Computed values

When tetragonal GaZn₄Cu₃Ni₂ (001) [P4/mmm] (no spin) is calculated with r²SCAN, the γ_surf is 1.6 J m⁻². When orthorhombic CoScB₂ [Cmcm] is calculated with GGA-PBEsol, the mean atomic volume is 10 Å^3/atom. When tetragonal CrPdAgO₄ [P4₁22] is calculated with r²SCAN+U, the max. atomic moment is 2.42 μ_B, the magnetisation μ_0M is 0.00 T and the lowest energy among non-FM spin configurations, referenced to FM is -3 meV per magnetic atom. We ran HSEsol, of the electrons alone, at long wavelengths on triclinic AlHg₄Tl₂Br₃Cl₆ [P1] and found that its birefringence is 0.302 and its optical index n is 1.913. We ran r²SCAN with independent particles and HSE06's gap on monoclinic AlAuHgMgO₄ [P2/m] and found that its variation of the optical absorption onset with polarisation is 1.33 eV, its independent-particle electronic dielectric constant is 6.51, its maximum theoretical power conversion efficiency (PCE) of a solar absorber layer 500 nm thick is 20.0 % and its absorption coefficient at 589 nm is 2.78 per μm. We ran r²SCAN on tetragonal PdBa₂ (001) [I4₁/amd] and found that its WF is 2.5 eV. In the lab, TiO2 (P42/mnm) shows a formation enthalpy of -945 kJ/mol (rutile, 298.15 K). When rutile TiO₂ [P4₂/mnm] is calculated with r²SCAN, the E_form is -3.3 eV atom⁻¹. When cubic InAgS₂ (331) [Fd3̄m] is calculated with r²SCAN (remark: may be polar), the γ_surf is 0.6 J m⁻².